| Crystal | Space group | System | Method | Remark | Result |
|---|---|---|---|---|---|
| Ga(NH₂)F₂ | P2₁2₁2₁, orthorhombic | (011) facet, against: InP | band alignment (HSE06, as a correction to r2SCAN+rVV10) | about 0.4 eV less on a face of like energy | hybrid-functional (HSE06) hole barrier ΔE_v from InP for the most stable surface 4.43 eV |
| Cs₂AgYF₆ | Fm3̄m, cubic | (110) facet, against: InP | band alignment (HSE06, as a correction to r2SCAN+rVV10) | about 1.4 eV less on a face of like energy | hybrid-functional (HSE06) hole barrier ΔE_v from InP for the most stable surface 1.39 eV; minimum band offset relative to InP (HSE06) 1.39 eV |
| NaLiTe | Pnma, orthorhombic | (100) facet, against: InP | band alignment (HSE06, as a correction to r2SCAN+rVV10) | about 0.9 eV more on a face of like energy | hybrid-functional (HSE06) hole barrier ΔE_v from InP for the most stable surface -1.76 eV; minimum band offset relative to InP (HSE06) -1.76 eV |
| clinopyroxene MgGeO3 | C2/c | (110) surface | band alignment (HSE06, as a correction to r2SCAN+rVV10) | about 0.3 eV less on a face of like energy | hybrid-functional (HSE06) hole barrier ΔE_v from InP for the most stable surface 2.58 eV |